| crystal | space group | case | method | remark | result |
|---|---|---|---|---|---|
| Ge3Si2C | Cm | - | PET-OMAD-S (machine-learned potential) | - | formation enthalpy 0.2 eV/atom |
| triclinic FeRh₂Se₄ | P1̄, No. 2 | Al at the Fe position, 1 in 4 | r2SCAN | doubtful: the moment doesn't fit the electron count, so bands are partly filled on this k-mesh | total spin moment per cell 3.513 μB; maximum local spin moment 3.258 μB |